DFT results

crystal  symmetry  system  theory  calculated band gap [eV]
TiSn3SSe7  P3m1  pressurized to 4 GPa  rVV10  0.00
TiCuB  P-3m1  under biaxial strain of +1.5% in the (0001) plane  LDA  0.00
Hf4ZrSSe9  Cm  -  rMS-RPBEl  0.63
As2SeOBr2  Pm  -  HSE06+D3  2.05